First-principles data

GGA-PBEsol run on LiSbS2 [C2/c], +1.6% uniaxial strain along [010], other dimensions held finished: avg. NN distance rNN = 2.583 Å
PBE+D3(BJ) run on hexagonal tungsten sulfide (WS2) [#194], +3% shear, axes [11-20] and [0001] finished: avg. NN distance rNN = 2.406 Å, smallest first-neighbour distance of sulfur = 2.406 Å, maximum distance from S to its first-shell neighbors = 2.409 Å